Computed values

N-doped γ-InSe (space group R3m), 6.25% N on the Se sublattice, 1.1×10²¹ cm⁻³, bulk layered crystal, neutral dopants (q = 0) in a periodic array, site coordinated by 3 In in the higher-z half of its layer, cell vectors fixed at the undoped r2SCAN+rVV10 lattice, site symmetry 3m, no spin-orbit interaction by r2SCAN on r2SCAN+rVV10 geometries (remark: not checked against measurements; another form is close in energy, and other methods may prefer it; its carriers are neither clearly free nor bound; the valence band edge is ill-defined) -> theoretical mean energy of the minority-spin N p level in the gap relative to the VBM 0.25 eV, theoretical lower edge of the minority-spin N p in-gap level relative to the valence band maximum -0.05 eV, theoretical top of the minority-spin N p impurity band in the band gap, measured from the valence band maximum 0.35 eV, minority-spin in-gap N p level occupation 1.0 %, share on N of the minority-spin N p level in the gap 42 %